First-principles data

Within HSE06 hybrid DFT, BaAu4Bi (space group F-43m) is found to have a bulk elastic modulus of 82 GPa.
Within MACE-MPA-0 (machine-learned potential), tetragonal ThRh$_{2}$B$_{2}$C (space group I4/mmm, #139) is found to have a bulk elastic modulus of 193 GPa.